DFT results

Calculations on Zr$_4$C$_2$AsSe (P$\bar{6}$m2, No. 187) (on the lattice of Ti4C2AsSe) with r2SCAN yield a D(E) averaged from about 0.2 eV below to about 0.2 eV above E$_F$ of 0.321 states/eV per atom.

With revTPSS, we obtain for WRu$_2$Pt (Amm2, No. 38) (-3% biaxial strain in the (001) plane) a D(E) averaged from about 0.2 eV below to about 0.2 eV above E$_F$ of 0.707 states/eV per atom, an elastic strain energy of 44.62 meV per atom and an avg. in-plane stress (+ = tension) of -17.69 GPa.

With MS-B86bl, we obtain for Au$_3$Pd$_4$ (I4/mmm, No. 139) a D(E) averaged from about 0.2 eV below to about 0.2 eV above E$_F$ of 1.018 states/eV per atom.

With PBEsol, we obtain for Cr$_2$Mn (C2/m, No. 12) (+3% biaxial strain in the (010) plane, other dimensions held) a D(E) averaged from about 0.2 eV below to about 0.2 eV above E$_F$ of 1.338 states/eV per atom, an elastic strain energy of 38.69 meV per atom and an avg. in-plane stress (+ = tension) of 17.61 GPa.

With rev-vdW-DF2, we obtain for Mo$_3$S$_5$Te (P3m1, No. 156) a D(E) averaged from about 0.2 eV below to about 0.2 eV above E$_F$ of 0.385 states/eV per atom.

With PBEsol, we obtain for diniobium carbide (Nb$_2$C) (P$\bar{3}$m1, No. 164) (+2% biaxial strain in the (11-20) plane, other dimensions held) a D(E) averaged from about 0.2 eV below to about 0.2 eV above E$_F$ of 0.488 states/eV per atom, an average Fermi velocity of 2.772 10⁵ m/s, an elastic strain energy of 18.10 meV per atom and an avg. in-plane stress (+ = tension) of 10.04 GPa.

With PBEsol, we obtain for Ta$_2$Cr$_3$Ni (R$\bar{3}$m, No. 166) a D(E) averaged from about 0.2 eV below to about 0.2 eV above E$_F$ of 1.371 states/eV per atom.

With PBEsol, we obtain for ScPt$_2$Zn (Fm$\bar{3}$m, No. 225) a D(E) averaged from about 0.2 eV below to about 0.2 eV above E$_F$ of 0.540 states/eV per atom and an average Fermi velocity of 6.584 10⁵ m/s.

Calculations on NiAgGa4 (P4/mmm) (-3% uniaxial strain along [001], other dimensions held) with PBEsol yield a D(E) averaged from about 0.2 eV below to about 0.2 eV above E$_F$ of 0.326 states/eV per atom and a uniaxial stress (tension positive) of -3.699 GPa.

Calculations on CoPt$_2$Cu$_3$ (Pmmm, No. 47) with HSE06 yield a D(E) averaged from about 0.2 eV below to about 0.2 eV above E$_F$ of 0.253 states/eV per atom, an electron spin polarization in an energy window around E$_F$ of -13.50 %, a Voigt–Reuss–Hill shear modulus of 63.13 GPa, a Young's modulus (Voigt–Reuss–Hill average) of 168.1 GPa, a maximum site-projected spin moment of 2.469 μ_B and a ν$_{VRH}$ of 0.331.

Calculations on Sc$_3$ZrPt$_2$ (P4/mmm, No. 123) with AM05 yield a D(E) averaged from about 0.2 eV below to about 0.2 eV above E$_F$ of 0.871 states/eV per atom.

Calculations on V3Ni (Pm-3n) (-3% uniaxial strain along [111]) with PBEsol yield a D(E) averaged from about 0.2 eV below to about 0.2 eV above E$_F$ of 1.440 states/eV per atom, an elastic strain energy of 7.870 meV per atom and a uniaxial stress (tension positive) of -6.814 GPa.

With PBEsol, we obtain for PdCd (Pm$\bar{3}$m, No. 221) (on the lattice of PdIn) a D(E) averaged from about 0.2 eV below to about 0.2 eV above E$_F$ of 0.409 states/eV per atom.

Calculations on cadmium selenide (CdSe) (P6$_3$/mmc, No. 194) with WC yield a D(E) averaged from about 0.2 eV below to about 0.2 eV above E$_F$ of 0.056 states/eV per atom.

Calculations on Ti$_4$RuAu (P4/mmm, No. 123) with PBEsol+SOC yield a D(E) averaged from about 0.2 eV below to about 0.2 eV above E$_F$ of 0.653 states/eV per atom.

Calculations on SmAgPb (P6$_3$mc, No. 186) with TM (remark: doubtful) yield a D(E) averaged from about 0.2 eV below to about 0.2 eV above E$_F$ of 2.790 states/eV per atom.

Calculations on Zr5Si2C3 (R-3m) with optB86b-vdW yield a D(E) averaged from about 0.2 eV below to about 0.2 eV above E$_F$ of 0.321 states/eV per atom.

With rev-vdW-DF2, we obtain for Mn2CoS2O4 (Cm) a D(E) averaged from about 0.2 eV below to about 0.2 eV above E$_F$ of 0.386 states/eV per atom and a maximum site-projected spin moment of 2.762 μ_B.

With AM05, we obtain for LaHf (Pm$\bar{3}$m, No. 221) (remark: doubtful) a D(E) averaged from about 0.2 eV below to about 0.2 eV above E$_F$ of 1.333 states/eV per atom and an average Fermi velocity of 3.086 10⁵ m/s.

Calculations on TiCoCu (I4mm, No. 107) (+2.4% biaxial strain in the (001) plane) with LDA (VWN) yield a D(E) averaged from about 0.2 eV below to about 0.2 eV above E$_F$ of 0.818 states/eV per atom, an average Fermi velocity of 1.987 10⁵ m/s, an electron spin polarization in an energy window around E$_F$ of -9.07 % and a maximum site-projected spin moment of 0.417 μ_B.

With rSCAN, we obtain for Ta5V2 (R-3m) a D(E) averaged from about 0.2 eV below to about 0.2 eV above E$_F$ of 1.412 states/eV per atom.

Calculations on VSi (Fm$\bar{3}$m, No. 225) with AM05 yield a D(E) averaged from about 0.2 eV below to about 0.2 eV above E$_F$ of 0.953 states/eV per atom, an average Fermi velocity of 3.684 10⁵ m/s and a total energy with respect to the P213 structure of 526.1 meV per atom.

With r2SCAN, we obtain for Pd3AgCu2Au2 (R3m) (on the lattice of Ni3AgCu2Au2) a D(E) averaged from about 0.2 eV below to about 0.2 eV above E$_F$ of 0.316 states/eV per atom.

Calculations on SrMnAs (P4/nmm) (at 4.5 GPa) with r2SCAN (remark: doubtful: the cell isn't fully relaxed) yield a D(E) averaged from about 0.2 eV below to about 0.2 eV above E$_F$ of 0.757 states/eV per atom, an electron spin polarization in an energy window around E$_F$ of 20.84 % and a maximum site-projected spin moment of 3.178 μ_B.

Calculations on Y$_5$ScGa$_2$O$_2$ (Amm2, No. 38) (+4.5% shear strain between [010] and [100]) with r2SCAN yield a D(E) averaged from about 0.2 eV below to about 0.2 eV above E$_F$ of 0.681 states/eV per atom, an elastic strain energy of 7.148 meV per atom and a stress in shear of 2.500 GPa.

Calculations on Sc$_5$PSe$_4$ (I4/m, No. 87) with HSE06 yield a D(E) averaged from about 0.2 eV below to about 0.2 eV above E$_F$ of 0.304 states/eV per atom.

Calculations on ZrCrAl$_6$ (P4/mmm, No. 123) with HSE06 yield a D(E) averaged from about 0.2 eV below to about 0.2 eV above E$_F$ of 0.254 states/eV per atom, an electron spin polarization in an energy window around E$_F$ of -34.87 % and a maximum site-projected spin moment of 3.283 μ_B.

Calculations on Y3Fe2B2N3 (I4/mmm) (spins ferromagnetic) with PBEsol yield a D(E) averaged from about 0.2 eV below to about 0.2 eV above E$_F$ of 0.254 states/eV per atom, an electron spin polarization in an energy window around E$_F$ of -31.78 % and a maximum site-projected spin moment of 1.373 μ_B.

With HSE06, we obtain for MgHf$_3$Ir$_2$NiIn$_2$ (Amm2, No. 38) a D(E) averaged from about 0.2 eV below to about 0.2 eV above E$_F$ of 0.391 states/eV per atom.

With WC, we obtain for A15 trichromium silicide (+1% biaxial strain in the (001) plane) a D(E) averaged from about 0.2 eV below to about 0.2 eV above E$_F$ of 0.695 states/eV per atom.

With r²SCAN+rVV10, we obtain for TaIr3Mg2 (P4/mmm) (at 5 GPa) a D(E) averaged from about 0.2 eV below to about 0.2 eV above E$_F$ of 0.332 states/eV per atom.

With LDA, we obtain for MnIr$_2$Al$_4$ (R$\bar{3}$m, No. 166) a D(E) averaged from about 0.2 eV below to about 0.2 eV above E$_F$ of 0.366 states/eV per atom, an electron spin polarization in an energy window around E$_F$ of -23.38 % and a maximum site-projected spin moment of 2.752 μ_B.